Simulation summary

r²SCAN gives Ag substituting for Al in luzonite Ga<sub>3</sub>AlAs<sub>4</sub> (an ordered alloy) (remark: this charge state isn't settled) a net atomic charge of Ag from Bader analysis, defect charge state 0 of 0.10 e.